formation of RuCl(CO)₃ and SiH₃Cl from RuCl₂(CO)₃ and SiH₃ via gas-phase abstraction by r2SCAN-D4//ωB97X-D3(BJ) (remark: the same calculation in ωB97M-V missed its lab check on transition metals' reaction enthalpies) → enthalpy of reaction at 298 K -130.0 kJ/mol
RuAl(110) with 9.0 F per square nanometre adsorbed on its terrace, etch step *AlF2 + *F → AlF3(g) (the Al is an adatom, and takes F from the terrace), lateral cell area of 1.00 nm² by r2SCAN+rVV10 (remark: not checked against measurements; other bonds change too; r2SCAN+rVV10's magnetism here may be an artefact) → product desorption energy 1.94 eV
single interstitial Al atom in a-Y₂Si₂O₇, +1 charge state, average over supercells by r2SCAN (remark: not checked against measurements; a learned potential made the glass; a lower path may be missing; charge or spin leaves the guest in some cells; an electronic state is unsure) → diffusion barrier for 10 Å of travel starting at the global-minimum site 4.28 eV
AbA BcB-stacked WS₂ bilayer at 0° twist, stacking written from the bottom layer up, anion sites capitalized, field D/ε0 applied normal to the layers, positive toward the top, no relaxation in the field by rev-vdW-DF2 (remark: not checked against measurements) → electronic polarizability per area α⊥/ε_0 (from the slope of the potential step versus applied field) 10.38 Å
the gas-phase dissociative electron attachment e⁻ + InHBr → InBr⁻ + H by CCSD(T)//ωB97X-D3(BJ) (remark: not checked against measurements) → thermochemical threshold at 0 K 0.21 eV
second transition state in the aqueous cleavage of the Si-Si bond of SiH2F-SiH3 (a cluster model of silicon) by HF, 3 further explicit waters, etchant at 1 mol/L, associative path; at this point: Si-Si breaks and H transfer by ωB97M-V/SMD//B3LYP-D4 → Wiberg bond index of the Si–Si bond to the leaving group 0.35, IAO partial charge of the central Si 1.37 e, IAO partial charge of the leaving silicon atom -0.14 e
diamond cubic Si in Fd-3m, Ti on Si's site, charge -1, spin 1/2, about D2d symmetry, nucleus: Si with 4 Si at 2.34 to 2.36 Å, 3.87 Å from the atom with the most spin, mean of 4 alike by HSE06 (remark: sensitive to the k-mesh; the isotropic part lacks core polarization) → isotropic part of the ²⁹Si hyperfine tensor -0.99 MHz, anisotropic part b of the silicon-29 hyperfine interaction (where A∥ = a + 2b) -0.15 MHz
splitting of the Ge-Ge bond by HF under aqueous conditions in the GeH(GeH₃)F-GeH₃ cluster representing germanium, 3 added explicit waters, c(etchant) = 1 mol/L, along the associative path by ωB97M-V/SMD//B3LYP-D4 (remark: this method missed its lab check) → ΔGRC relative to isolated reactants (T = 25 °C) 25.0 kJ/mol, Gibbs free energy of the first intermediate (adduct) relative to the separated reactants at 25 °C 46.1 kJ/mol, Gibbs free energy of the second intermediate (bond cleaved, new group on the central atom) relative to the separated reactants at 25 °C 144.5 kJ/mol, ΔG(separated reactants → product complex) at 25 °C 8.8 kJ/mol
the reaction Ta(CH3O)2(NH)* + H* → Ta(CH3O)(NH)* + CH3OH* on N-terminated ε-TaN(10-11) by rev-vdW-DF2 (remark: this method puts whole depositions too far uphill) → energy of reaction with all species adsorbed separately 1.97 eV
the gas-phase protolysis SiF4 + N2H4 → SiF3NHNH2 + HF by r2SCAN-D4//ωB97X-D3(BJ) → enthalpy of reaction at 298 K 72.2 kJ/mol
the reaction RhCp(CO)2* → RhCp(CO)* + CO* on Rh(111) precovered with 5.7 NH per nm², 1.57 nm² cell by harmonic transition-state theory on RPBE//rev-vdW-DF2 (remark: may be too fast, as any rise to the separated fragments isn't counted) → log10 of the forward rate constant in s⁻¹ at 200 °C 10.0, log10 of the forward rate constant in s⁻¹ at 300 °C 10.6, log10 of the forward rate constant in s⁻¹ at 400 °C 10.9, log10 γ (reaction probability per gas-phase collision with the surface, no blocking by the layer, 300 °C) -4.0
the aqueous cleavage of the Si-N bond of Si(OH)3-NHCH3 (a cluster model of SiCN) by HF2⁻, 3 further explicit waters, etchant at 1 mol/L, associative path by ωB97M-V/SMD//B3LYP-D4 (remark: this method missed its lab check; the change with temperature is unreliable; ωB97M-V's Si-N barriers are far below those from measured etch rates) → Δ‡G at 80 °C (greatest increase from the reactants or any preceding local minimum) 33.7 kJ/mol, log₁₀(k_TST/s⁻¹) per bond (80 °C, [etchant] = 1 M) 7.9